Calculated properties

Crystal & Symmetry & Case & Functional & Remark & Result \\
\hline
CaMn2As2 & P-3m1 & - & DFT-PBEsol & not the ground state & lowest zone-centre optic mode frequency (negative when imaginary) 103.2 1/cm \\
Au2Ti & I4/mmm & +2.4% isotropic strain within the (100) plane & DFT-r2SCAN & - & magnetization M 0.2 Bohr magnetons per atom \\
Be2CdS2Se & Imm2 & -0.8% uniaxial strain parallel to [100] & DFT-PBEsol & - & theoretical bandgap 1.6 eV \\
Zn4SSe2Te & I-42m & - & DFT-PBEsol & without LO-TO splitting & highest-frequency Γ mode without LO–TO splitting 296 1/cm \\